Calculated properties

formula & system & theory & remark & initial-state O 1s binding-energy shift (relative to its element's mean in the defect-free film) [eV] & initial-state O 1s binding-energy shift (relative to the same atom without the defect) [eV] \\
\hline
low-density a-InGaZnO$_4$ model with ρ = 4.75 g·cm⁻³ & O atom (bonded to 2 In and 2 Zn; 2.37 Å from the defect) at an O vacancy holding one H (charge -1; as H on metal; the missing O was bonded to 1 In and 3 Zn; nearest metals Zn at 1.7 Å, In at 2.0 Å, Zn at 2.3 Å, Zn at 3.1 Å and Zn at 3.2 Å) & r²SCAN & not checked against measurements; a learned potential made the glass; it may ionize in a larger cell; metals trap two of the electrons, and in HSE06 such forms are almost never as stable as charge +1; without the cell's charged background, about 0.2 eV higher per unit of positive charge; with the core hole its sign may differ & 0.14 & 0.35 \\